[r²SCAN] In₅Al₂N₃As₄ (space group R3m), zinc substituting for indium (Zn_In) (site 5 of 5), 1 out of 15: a = 3.847 Å, c-axis length = 67.35 Å, ⟨dNN⟩ at the dopant site = 1.941 Å, relative change in mean atomic volume = -1.785 %
[vdW-DF] Rb2NaIrBr6 (space group P-3m1), (10-10) surface, 19.1 Å film: VBM depth below vacuum = 4.68 eV
[GGA-PBEsol] Al₇P₅As₂ (space group Cm), cadmium substituting for aluminum (Cd_Al) (site 6 of 7), 1 out of 21: substitutional energy = 1.85 eV
[HSE06] ScAl₄N₅ (space group Cm), neutral vacancy on the aluminum sublattice (V_Al) (site 1 of 4), supercell size: 50 atoms, reference: pure elements (remark: doubtful: it includes the strain energy of another functional's geometry): energy of formation = 9.44 eV
[DSH] Hf₂SnS₂Se₄ (space group P3m1), phosphorus substituting for selenium (P_Se) (site 2 of 4), 1 out of 16: calculated widest band gap in the vicinity of the Fermi level = 0.751 eV, calculated HOMO-LUMO energy gap ΔEHL = 0.000 eV
[GGA-PBEsol] ZrMo₂N₃ (space group P6₃/mcm): E_f = -0.89 eV atom⁻¹
[GGA-PBEsol] La₃Mn₂Sb₃O₁₄ (space group R-3m), iron substituting for manganese (Fe_Mn) (8-fold site), 1 out of 4 (remark: doubtful: the run may have ended in a false, metastable or unconverged electronic or spin state): substitutional energy = 1.47 eV
[LAK] In₂Al₃P₄Sb (space group R3m): hole effective mass (harmonic mean over directions) = 0.297 m_e
[GGA-PBEsol] BaPbUCoO₆ (space group F-43m): volume per atom = 13.8 Å3/atom
[HSE06+D3(BJ)] Sb₂SeTe₂ (space group P2₁/m), neutral vacancy on the antimony sublattice (V_Sb) (next to 1 Se and 5 Te), supercell size: 40 atoms, reference: pure elements (remark: doubtful: it includes the strain energy of another functional's geometry): energy of formation = 2.01 eV
[GGA-PBEsol] Cu₂Al, thin (10-10)-oriented layer, roughly 11 Å in thickness, corresponding to a {211} face of the cubic parent: density of states within about 0.2 eV of the Fermi energy = 0.337 states/eV per atom
[HSE06] Sr₃Si₅ (space group P31m), germanium substituting for silicon (Ge_Si) (8-fold site), 1 out of 15: density of states within about 0.4 eV of the Fermi energy = 0.258 states/eV per atom
[GGA-PBEsol] AgIn2AsSe2 (space group I-4m2), (100) surface, 4.3 Å film: VBM depth below vacuum = 4.64 eV
[r²SCAN] Ta₆VFe (100) (space group I4/mmm), 6.7 Å slab: work function Φ = 4.75 eV
[r²SCAN] Mn₂Co₃Si (010) (space group Cmmm), 6.0 Å slab (remark: doubtful): work function Φ = 4.71 eV
[WC] Ga₅N₂PAs₂ (11-20) (space group R3m), 7.3 Å slab (remark: doubtful: it includes the strain energy of another functional's geometry): specific surface energy = 0.36 J/m²